Simulation summary

a-ZrO2/MoSi3 interface by DFT (r2SCAN) (remark: a learned potential made the glass) => work function Φ of the detached electrode 4.691 eV, work per unit area to separate the interface without relaxation 1.843 J/m^2